Computed values

The (100) facet of ZrMgSb (P4/nmm) (film 10.8 angstroms in thickness) was studied in r²SCAN, where its calculated E_gap equals 0.00 eV.
Within AM05, the (100) facet of CrPdO4 (Cmmm) (film 9.4 angstroms in thickness) is found to have a calculated E_gap of 0.00 eV.
The (010) facet of ordered InAs0.4Sb0.6 (Imm2) (film 11.2 angstroms in thickness) was studied in HSE, where its calculated E_gap equals 0.95 eV. In the lab, bulk InAs0.4Sb0.6 (alloy, F-43m) shows an optical gap of 0.1 eV (298 K, approximate composition of gap minimum; may be raised by Moss-Burstein shift, optical absorption).
SnIn2Ag7 (Cm) was studied in r²SCAN, where its calculated E_gap equals 0.00 eV.
Within PBE0@PBE, the (100) facet of lithium cyanamide (Li2CN2) (I4/mmm) (film 5.5 angstroms in thickness) is found to have a calculated E_gap of 5.05 eV.
The (10-10) facet of In2PdLa3Mg3 (P-62m) (film 19.8 angstroms in thickness) was studied in HSE, where its calculated E_gap equals 0.00 eV.
Within rev-vdW-DF2, a sheet of WMo2Se4Te2 (Cm) (2 layers) is found to have a calculated E_gap of 1.00 eV.
A nanosheet of ordered Hf0.5Ti0.5Se2 was studied in WC+SOC, where its calculated E_gap equals 0.00 eV.
Hf2Cr2C3 (C2/m) was studied in HSE03, where its calculated E_gap equals 0.00 eV.
The (010) facet of KHO (P21/c) (film 5.9 angstroms in thickness) was studied in HSE, where its calculated E_gap equals 4.22 eV.
Within DFT-LDA, Rb3NbSeSTe2 (Cm) is found to have a calculated E_gap of 1.35 eV.
Within HISS+SOC, a (10-10) film of Ti2Ge (about 12 Å thick) is found to have a calculated E_gap of 0.00 eV.
Within HSE, Ag3Na2CsP2 (C2/m) is found to have a calculated E_gap of 1.26 eV.
Within TM, ordered Si0.5Ge0.3Sn0.2 (Cm) (remark: doubtful: the gap is so narrow that the bands may be crossed or inverted) is found to have a calculated E_gap of 0.10 eV.
Zn2Cd3SeTe4 (Cm) was studied in GW (G0W0@PBEsol), where its calculated E_gap equals 1.20 eV.
Within TASK, the (100) facet of AlB2As3 (I-4m2) (film 8.9 angstroms in thickness) is found to have a calculated E_gap of 0.00 eV.